{"formula": "F2MnNiO2", "sg": "P2/c", "xc": "r2SCAN+U", "square root of the per-axis mean-square displacement (MSD) of Ni at 0 K [Å]": 0.038, "square root of the per-axis mean-square displacement (MSD) of Mn at 0 K [Å]": 0.035, "square root of the per-axis mean-square displacement (MSD) of O at 0 K [Å]": 0.052, "square root of the per-axis mean-square displacement (MSD) of F at 0 K [Å]": 0.056}
{"formula": "SnTe4Y4", "sg": "C2/m", "xc": "r2SCAN+rVV10", "square root of the per-axis mean-square displacement (MSD) of Y at 0 K [Å]": 0.041, "square root of the per-axis mean-square displacement (MSD) of Sn at 0 K [Å]": 0.037, "square root of the per-axis mean-square displacement (MSD) of Te at 0 K [Å]": 0.039}
{"formula": "KTlCl4", "sg": "I41/a", "xc": "r2SCAN+rVV10", "square root of the per-axis mean-square displacement (MSD) of K at 0 K [Å]": 0.069, "square root of the per-axis mean-square displacement (MSD) of Tl at 0 K [Å]": 0.045, "square root of the per-axis mean-square displacement (MSD) of Cl at 0 K [Å]": 0.071}
{"formula": "PtAs2", "sg": "Pa-3", "xc": "DFT (r2SCAN)", "square root of the per-axis mean-square displacement (MSD) of Pt at 0 K [Å]": 0.026, "square root of the per-axis mean-square displacement (MSD) of As at 0 K [Å]": 0.034}